When MoN₂Ta (Pmmn) is calculated with DFT-r2SCAN, the E_form is -0.91 eV/atom.
When MgBe4CN2 (R-3m) is calculated with DFT-r2SCAN, the E_form is -0.85 eV/atom.
When MoSbTe2 (P-3m1) is calculated with r2SCAN+D4, the E_form is -0.14 eV/atom.
When GaO₄P (Cc) is calculated with r2SCAN0, the E_form is -2.39 eV/atom. Measurements on GaO4P (trigonal, P3121) find a formation enthalpy of -1413 kJ/mol.
When CuZn3 (R-3m) is calculated with DFT-r2SCAN, the E_form is -0.01 eV/atom. As measured, CuZn3 (phase not stated) has a formation enthalpy of -30.1 kJ/mol (298 K).
When MnO₆Si₂Sr (I4/m) is calculated with r2SCAN+U, the E_form is -2.95 eV/atom.
We ran r2SCAN+rVV10 on CsCuHgSe2 (I-4m2) and found that its E_form is -0.59 eV/atom.
We ran DFT-r2SCAN on CuNiPtS₃ (P4̄m2) and found that its E_form is -0.41 eV/atom.